formula  system  functional  remark  C 1s BE (vs. E_vac of the adsorbate-free surface, one-point calibration to experiment) [eV]
OH-terminated amorphous SiO2 (4.1 OH nm⁻²)  C atom (in a molecule with no bond to the surface; bonded to H, 2 C and Hf; one of 8 alike) of intact adsorbed Hf(MeCp)2Me(OMe), 0.69 nm⁻² coverage  HSE06 ΔSCF on r2SCAN+rVV10 geometries  its lab check passed, but had no case like this; one small patch, and a learned potential made the glass; the surface is metastable, as it has a lower form  290.08